Simulation summary

Crystal & Symmetry & System & Theory & Remark & Surface energy [J/m²] \\
\hline
GaZnBa & P6$_{3}$/mmc & (11-20) slab, 6.5 Å thick film & HSE06 & doubtful: it includes the strain energy of another functional's geometry & 0.64 \\